- Y4N2SeS2 (space group C2/m): r2SCAN meta-GGA (remark: without LO-TO splitting) highest-frequency Γ mode without LO–TO splitting 656 cm^-1
- LiAlAs₂O₇ (space group C2, No. 5): r2SCAN meta-GGA (remark: without LO-TO splitting) highest-frequency Γ mode without LO–TO splitting 972 cm^-1
- NaMnAsO₄ (space group Pnma, No. 62): r2SCAN+U (remark: without LO-TO splitting) highest-frequency Γ mode without LO–TO splitting 874 cm^-1
- K₄BaU₃O₁₂ (space group Im-3m, No. 229): r2SCAN meta-GGA (remark: has imaginary modes; without LO-TO splitting) highest-frequency Γ mode without LO–TO splitting 787 cm^-1
- SrCuCrS₃ (space group P2₁/m, No. 11): r2SCAN meta-GGA (remark: without LO-TO splitting) highest-frequency Γ mode without LO–TO splitting 320 cm^-1
- Sc₆WO₁₂ (space group R-3, No. 148): r2SCAN meta-GGA (remark: without LO-TO splitting) highest-frequency Γ mode without LO–TO splitting 840 cm^-1
- Ta₄NiP (space group P4/mcc, No. 124): r2SCAN meta-GGA (remark: without LO-TO splitting) highest-frequency Γ mode without LO–TO splitting 382 cm^-1
- Na₃Ga(HPO₄)(PO₄)(OH) (space group C2/m, No. 12): r2SCAN meta-GGA (remark: without LO-TO splitting) highest-frequency Γ mode without LO–TO splitting 3759 cm^-1
- La2NI3 (space group C2/m): r2SCAN+rVV10 (remark: without LO-TO splitting) highest-frequency Γ mode without LO–TO splitting 482 cm^-1
- K2SnO2 (space group P212121): r2SCAN meta-GGA (remark: without LO-TO splitting) highest-frequency Γ mode without LO–TO splitting 619 cm^-1
- samarium dititanate (Sm₂Ti₂O₇) (space group Fd-3m, No. 227): r2SCAN meta-GGA (remark: has imaginary modes; without LO-TO splitting) highest-frequency Γ mode without LO–TO splitting 757 cm^-1
- double perovskite Sr₂YBiO₆: r2SCAN meta-GGA (remark: without LO-TO splitting) highest-frequency Γ mode without LO–TO splitting 666 cm^-1
- BaSr₂CrO₅ (space group I4/mcm, No. 140): r2SCAN+U (remark: without LO-TO splitting) highest-frequency Γ mode without LO–TO splitting 780 cm^-1
- Ag2MnSiSe4 (space group Pmn21): r2SCAN+rVV10 (remark: without LO-TO splitting) highest-frequency Γ mode without LO–TO splitting 424 cm^-1
- dicalcium ruthenate (Ca₂RuO₄) (space group P2₁/c, No. 14): r2SCAN meta-GGA (remark: without LO-TO splitting) highest-frequency Γ mode without LO–TO splitting 681 cm^-1
- InI2 (space group Pnna): r2SCAN+rVV10 (remark: without LO-TO splitting) highest-frequency Γ mode without LO–TO splitting 193 cm^-1